Simulation summary

Task: estimate the r²SCAN+rVV10 result for the reaction SiH2(NEt2)2 → SiH(NEt2)2* + H* (SiH2(NEt2)2 = bis(diethylamino)silane) at a full inhibitor layer of butanethiol (bound by BuSH → C4H9* + S* + ½ H2; 2.7 per nm²), less one molecule per cell, on bare (110) face of tungsten (A = 1.48 nm² per cell) (remark: an unconfirmed saddle).
Answer: qB(reacting W, TS) from Bader charge analysis 0.14 e, qB(reacting Si, TS) from Bader charge analysis 1.89 e and qB(reacting H, TS) from Bader charge analysis -0.39 e